Simulation summary

compound	space group	functional	remark	result
C15 Al₂Sc	Fd3̄m	r2SCAN + Boltzmann transport	this method missed its lab check	phonon contribution to the electrical resistivity at 295 K 15.9 μΩ·cm; phonon contribution to the electrical resistivity at 373 K 20.9 μΩ·cm; phonon contribution to the electrical resistivity at 673 K 38.7 μΩ·cm
gaseous SbI	-	ωB97M-V//PBE0-D3(BJ)	-	ground-spin-state multiplicity 3